Calculated properties

Within r2SCAN molecular dynamics, one impact of a neutral 25 eV Ar atom on initially bare TiN(100), after 11.2 exchanges per nm² of N for 2 O (incident along the normal, on a line that passes 1.72 Å from O 0.4 Å above the top and 1.61 Å from O 0.2 Å above the top, slab at 0 K) (remark: one trajectory, not a mean) is found to have a maximum depth d_max of Ar below the topmost host atom (negative above it) of -0.54 Å, a minimum over time of the distance from the projectile to the nearest O atom of 1.97 Å, a minimum over time of the distance from the projectile to the nearest Ti atom of 1.63 Å, a max. recoil KE of any Ti slab atom of 8.46 eV, a max. recoil KE of any N slab atom of 0.56 eV and a max. recoil KE of any O slab atom of 2.43 eV.
One impact of a neutral 15 eV Ar atom on bare Si0.5Ge0.5(100), with buckled dimers (p(2×2)) (incident along the normal, on a line that passes 0.80 Å from Ge at the top and 1.81 Å from Ge 1.5 Å below the top, slab at 0 K) was studied in r2SCAN molecular dynamics (remark: one trajectory, not a mean), where its maximum depth d_max of Ar below the topmost host atom (negative above it) equals -0.51 Å, its minimum over time of the distance from the projectile to the nearest Ge atom equals 1.73 Å, its minimum over time of the distance from the projectile to the nearest Si atom equals 2.12 Å, its max. recoil KE of any Si slab atom equals 1.64 eV and its max. recoil KE of any Ge slab atom equals 7.73 eV.
Within r2SCAN molecular dynamics, one impact of a neutral 15 eV Ar atom on single free-standing layer of hexagonal BN (incident along the normal, on a line that passes 0.71 Å from B at the top and 0.73 Å from N at the top, slab at 0 K) (remark: one trajectory, not a mean) is found to have a maximum depth d_max of Ar below the topmost host atom (negative above it) of -1.10 Å, a minimum over time of the distance from the projectile to the nearest B atom of 1.66 Å, a minimum over time of the distance from the projectile to the nearest N atom of 1.95 Å, a max. recoil KE of any B slab atom of 1.48 eV and a max. recoil KE of any N slab atom of 4.02 eV.
Within r2SCAN molecular dynamics, one impact of a neutral 25 eV Ar atom on reconstructed clean m-HfO2(001) surface (0° incidence, aim 0.1 Å from the highest Hf atom, line of flight 1.72 Å from O at 0 Å and 0.10 Å from Hf at −0.9 Å relative to the top, T_slab = 0 K) (remark: one trajectory, not a mean) is found to have a maximum depth d_max of Ar below the topmost host atom (negative above it) of -0.58 Å, a minimum over time of the distance from the projectile to the nearest Hf atom of 1.57 Å, a minimum over time of the distance from the projectile to the nearest O atom of 2.04 Å, a max. recoil KE of any O slab atom of 1.39 eV and a max. recoil KE of any Hf slab atom of 10.28 eV.
One impact of a neutral 25 eV Ar atom on silicon (111) terminated atop every surface silicon atom by hydrogen, with 5.2 hydrogen per nm² exchanged for bromine (θ = 0°, impact point 0.1 Å from the uppermost Si atom, impact parameter 0.11 Å to an H at +1.5 Å and 0.10 Å to an Si at 0 Å relative to the top, Ts = 0 K) was studied in r2SCAN molecular dynamics (remark: one trajectory, not a mean), where its maximum depth d_max of Ar below the topmost host atom (negative above it) equals 0.04 Å, its minimum over time of the distance from the projectile to the nearest Br atom equals 3.04 Å, its minimum over time of the distance from the projectile to the nearest H atom equals 1.26 Å, its minimum over time of the distance from the projectile to the nearest Si atom equals 1.92 Å, its max. recoil KE of any Si slab atom equals 7.71 eV and its max. recoil KE of any H slab atom equals 6.83 eV.
Within r2SCAN molecular dynamics, one impact of a neutral 25 eV Ar atom on α-phase Al2O3(0001), bare (incident along the normal, on a line that passes 0.74 Å from O 0.1 Å below the top and 1.36 Å from Al at the top, slab at 0 K) (remark: one trajectory, not a mean) is found to have a maximum depth d_max of Ar below the topmost host atom (negative above it) of -0.52 Å, a minimum over time of the distance from the projectile to the nearest Al atom of 1.71 Å and a minimum over time of the distance from the projectile to the nearest O atom of 1.71 Å.